Simulation summary

Formula, Space group, Case, Functional, Heat of formation [eV atom⁻¹]
AuGe, P6_3/mmc, nonmagnetic calculation, DFT (r2SCAN), 0.12